Formula & Space group & System & Theory & Remark & Result \\
\hline
(100)-oriented barite-type TlO4Cl surface & - & film thickness 9.3 Å & HISS & doubtful: it includes the strain energy of another functional's geometry & surface energy γ 0.12 J/m² \\
(100)-oriented BeTl2SiTe4 surface & I-42m & film thickness 4.2 Å & PBEsol & - & surface energy γ 0.25 J/m² \\
CaAgCu2Ni2 & Imm2 & - & PBEsol & - & bulk modulus K 121 GPa \\
V8Ni & I4/mmm & - & HSE06 & - & D(E) averaged from about 0.4 eV below to about 0.4 eV above EF 0.794 states/eV per atom \\
K2Li2SnTe4 & Fmm2 & - & MVS & - & electron effective mass 0.47 m_0 \\
Nb2Cr3Si & P63/mmc & - & PET-OMat-S (machine-learned potential) & - & bulk modulus K 219 GPa \\
Sc2PdCu2 & P4/mbm & - & BEEF-vdW & doubtful: it includes the strain energy of another functional's geometry & formation enthalpy -0.40 eV atom⁻¹ \\
YInO3 & Pnma & Ga substituting for In, 1 in 8 & SG4 & doubtful: it includes the strain energy of another functional's geometry & substitution energy E_sub -0.78 eV \\
Hf2SnGeO8 & C2/m & neutral Va_O center (next to 1 Ge and 2 Hf), relative to the pure elements, supercell of 36 atoms & LAK & doubtful: it includes the strain energy of another functional's geometry & defect formation energy 5.65 eV \\
(001)-oriented TiTa5W6 surface & Immm & film thickness 6.8 Å & TM & - & theoretical E_gap 0.00 eV \\
InGa3Se3S & Pm & 2D form, 2-layer-thick film & r2SCAN+D3(BJ) & - & hole effective mass (harmonic mean over directions) 2.960 m_0 \\
Ni4MnFe3 & I4/mmm & - & r2SCAN+rVV10 & doubtful: it relaxed to a cell whose proportions differ from the given one's by over 8% & volume 11.4 Å³ per atom \\
Ca6Zn5Ga & Cmmm & - & PET-OMat-S (machine-learned potential) & - & isotropic shear modulus μ (Hill approximation) 23.23 GPa; modulus of elasticity (Hill average) 56.17 GPa; Poisson's ratio (Hill) 0.209; vL (polycrystal) 4.228 km/s; transverse acoustic velocity vT in polycrystalline form 2.565 km/s; elastic-constant Debye temperature TD 288.7 K \\
B2 VRu & - & In_V center, sublattice concentration 1/16 & HSE06 & - & substitution energy E_sub -0.41 eV \\
Pd7SnSb2 & Fmmm & Cd_Sb center, sublattice concentration 1/6 & SOGGA & doubtful: it includes the strain energy of another functional's geometry & substitution energy E_sub 0.99 eV \\
Zn12Si5GeO24 & P1 & - & rigid-ion Morse (force field) & - & ΔH_mix relative to Zn2SiO4 (R-3) and Zn2GeO4 (R-3) 1.604 meV atom⁻¹ \\